DFT results

crystal, space group, functional, minimum Pt–Sn interatomic distance [Å], minimum Mg–Pt interatomic distance [Å]
MgPt3Sn5, "C2/c, monoclinic", r²SCAN, 2.73, 2.79